gaseous BMe(NH2), name: amido(methyl)boron by ωB97M-V//ωB97X-D3(BJ) (remark: more diffuse functions might bind the anion more) => proportion of B 2p character in the extra electron's orbital in the optimised anion structure 43 %, proportion of B 2s character in the extra electron's orbital in the optimised anion structure 23 %, proportion of H 1s character in the extra electron's orbital in the optimised anion structure 12 %, proportion of the additional electron's orbital in the relaxed negative ion not described by the free atoms' occupied shells 17 %, RMS radius of the excess-electron orbital in the relaxed anion 2.2 Å